Calculated properties

We ran optB88-vdW//rev-vdW-DF2 on the reaction Ir(MeCp)(chd)* → Ir(chd)* + (MeCp)* on Ir(111) precovered with 5.0 O per nm² (1.61 nm² cell, chd: 1,3-cyclohexadiene) (remark: the same calculation in rev-vdW-DF2 missed its lab check on clean surfaces' barriers; the barrier may be too high, as the path starts above the reactants' lowest state; the clean surface's value is doubtful; DFT didn't follow the whole path; it binds differently on the clean surface) and found that its change in transition-state energy from the clean surface, with both energies relative to the gas is 0.04 eV.
When the reaction Ru(tmm)(CO)3* → Ru(CO)3* + tmm* on Ru(0001) precovered with 10.1 H per nm² (1.59 nm² cell, tmm: trimethylenemethane) is calculated with r2SCAN+rVV10//rev-vdW-DF2 (remark: the same calculation in rev-vdW-DF2 missed its lab check on clean surfaces' barriers; the search may have missed a lower arrangement of the layer; DFT didn't follow the whole path; the clean surface's value is doubtful), the change in transition-state energy from the clean surface, with both energies relative to the gas is 0.79 eV.
We ran r2SCAN+rVV10//rev-vdW-DF2 on the reaction AlCl* → Al* + Cl* on Al/Ni-terminated NiAl(110) precovered with 10.7 O per nm² (0.94 nm² surface supercell) (remark: the same calculation in rev-vdW-DF2 missed its lab check on clean surfaces' barriers; the surface itself rearranges; only an estimate, as no saddle converged; the clean surface's value is doubtful) and found that its change in transition-state energy from the clean surface, with both energies relative to the gas is -1.67 eV.
We ran rev-vdW-DF2 on the reaction Al(Cp)* → Al* + (Cp)* on Al-terminated θ-CuAl2(001) precovered with 10.9 Al per nm² (1.46 nm² surface supercell) (remark: this method missed its lab check on clean surfaces' barriers; it binds differently on the clean surface; the clean surface's value is doubtful) and found that its change in transition-state energy from the clean surface, with both energies relative to the gas is -0.43 eV.
We ran rev-vdW-DF2 on the reaction MoO2I2* → MoO2I* + I* on Mo(110) precovered with 8.9 C per nm² (1.12 nm² cell) (remark: this method missed its lab check on clean surfaces' barriers; the layer has a lower arrangement that the search missed; the surface itself rearranges; the layer rearranges into a higher form than its reference, and a lower one may exist; may include a further rebuilding of the surface; the clean surface's value is doubtful) and found that its change in transition-state energy from the clean surface, with both energies relative to the gas is -0.67 eV.
We ran optB88-vdW//rev-vdW-DF2 on HCOOH* → HCOO* + H* on Rh(111) precovered with 6.0 CO/nm² (1.01 nm² surface supercell) (remark: the same calculation in rev-vdW-DF2 missed its lab check on clean surfaces' barriers; the clean surface's value is doubtful) and found that its change in transition-state energy from the clean surface, with both energies relative to the gas is -0.09 eV.
We ran RPBE//rev-vdW-DF2 on the reaction MoH2Cp2* → MoH2(cyclo[CCHCHCHCH])(Cp)* + H* on Si-terminated tetragonal MoSi2(112) precovered with 15.7 Si per nm² (1.65 nm² surface supercell) (remark: the barrier may be far too high, as the path may not begin at the reactant's lowest pose; the surface itself rearranges; the layer rearranges into a lower form than its reference; the search may have missed a lower arrangement of the layer; the layer is metastable; the clean surface's value is doubtful; it binds differently on the clean surface) and found that its change in transition-state energy from the clean surface, with both energies relative to the gas is 0.25 eV.
We ran RPBE//rev-vdW-DF2 on the reaction Si2H6* → 2 SiH3* on Si-terminated NiSi2(111) precovered with 3.3 acac per nm² (1.54 nm² cell, acac: acetylacetonate) (remark: the clean surface's cell may differ in width) and found that its change in transition-state energy from the clean surface, with both energies relative to the gas is 1.18 eV.